vdW-DF2 predicts that Rb₂LiIrI₂Br₄ [C2/m] has a ΔH_mix relative to Rb₂LiIrBr₆ (P3̄m1) and Rb₂LiIrI₆ (P3̄m1) of -4.257 meV/atom.